DFT results

1. RhIr5Al6 in Cmmm: r²SCAN elastic constant (C44) 139 GPa, elastic constant (C55) 139 GPa, elastic constant (C66) 96.3 GPa
2. SrAl3Ge3 in R-3: r²SCAN elastic constant (C15) -10.6 GPa
3. Y-Ti-Ni compound YTiNi in P4/nmm: r²SCAN elastic constant (C11) 140 GPa, elastic constant (C12) 77.2 GPa, elastic constant (C13) 66.4 GPa, elastic constant (C33) 141 GPa, elastic constant (C44) 33.5 GPa, elastic constant (C66) 35.6 GPa
4. Sc-Mn-Ga compound Sc3Mn2Ga6 in Pnma: r²SCAN elastic constant (C11) 150 GPa, elastic constant (C12) 67.2 GPa, elastic constant (C13) 54.4 GPa, elastic constant (C22) 165 GPa, elastic constant (C23) 41.6 GPa, elastic constant (C33) 142 GPa
5. IrSi3P2 in P1: r²SCAN elastic constant (C11) 261 GPa, elastic constant (C12) 90.8 GPa, elastic constant (C13) 99.1 GPa, elastic constant (C22) 312 GPa, elastic constant (C23) 59.9 GPa, elastic constant (C33) 218 GPa
6. Mn4FeGa in C2/m: r²SCAN elastic constant (C44) 121 GPa, elastic constant (C55) 81.9 GPa, elastic constant (C66) 107 GPa, elastic constant (C15) -17.3 GPa, elastic constant (C25) -7.0 GPa, elastic constant (C35) 21.9 GPa
7. TaVW2 in F-43m: r²SCAN elastic constant (C11) 381 GPa, elastic constant (C12) 193 GPa, elastic constant (C44) 56.2 GPa
8. ZnV2O4 in P1: r2SCAN+U elastic constant (C11) 294 GPa, elastic constant (C12) 138 GPa, elastic constant (C13) 133 GPa, elastic constant (C22) 286 GPa, elastic constant (C23) 137 GPa, elastic constant (C33) 302 GPa
9. Ta4Co5As5 (tantalum cobalt arsenide) in I-4: r²SCAN elastic constant (C16) -4.4 GPa
10. Sr3Au2P4 (strontium gold phosphide) in C2/m: r²SCAN (remark: elastically unstable) elastic constant (C46) 22.5 GPa
11. BaZr3O4F6 in Fm-3m: r²SCAN elastic constant (C11) 249 GPa, elastic constant (C12) 126 GPa, elastic constant (C44) 78.6 GPa
12. Sr2Al6O11 (strontium aluminum oxide) in Pnnm: r²SCAN elastic constant (C11) 241 GPa, elastic constant (C12) 74.9 GPa, elastic constant (C13) 83.0 GPa, elastic constant (C22) 178 GPa, elastic constant (C23) 58.7 GPa, elastic constant (C33) 279 GPa
13. C5H6N3Br in P-1: r2SCAN+rVV10 elastic constant (C45) 0.2 GPa, elastic constant (C46) -0.3 GPa, elastic constant (C56) 2.0 GPa
14. Ag9Ge2O8I in C2/m: r²SCAN elastic constant (C46) -4.6 GPa
15. Sr-Ru-Ga compound SrRuGa2 in R-3m: r²SCAN elastic constant (C11) 169 GPa, elastic constant (C12) 73.5 GPa, elastic constant (C13) 29.5 GPa, elastic constant (C33) 105 GPa, elastic constant (C44) 27.9 GPa, elastic constant (C14) 20.2 GPa
16. Li-Er-Sn compound LiErSn in P63mc: r²SCAN elastic constant (C11) 122 GPa, elastic constant (C12) 26.8 GPa, elastic constant (C13) 32.6 GPa, elastic constant (C33) 104 GPa, elastic constant (C44) 54.0 GPa